DFT results

AuSbSe (space group C2/m) by DFT-HSE06 (remark: doubtful: it includes the strain energy of another functional's geometry) → E_f -0.10 eV/atom